Calculated properties

## reaction Ru(C6H6)* → Ru(cyclo[CCHCHCHCHCH])* + H* on Ru(0001)
RPBE//rev-vdW-DF2 results
forward activation barrier from the adsorbed reactant: 1.44 eV

## CuAuSn (I4/mmm)
r²SCAN + Boltzmann transport results
remark: this method missed its lab check
electron mean free path in the a direction at 295 K, as the ρλ product over the electron-phonon resistivity: 10.2 nm
c-axis electron mean free path at 295 K, ρλ/ρph: 10.4 nm
λe along a (current-weighted, T = 295 K): 11.0 nm
current-weighted average electronic mean free path in the c direction at 295 K: 10.8 nm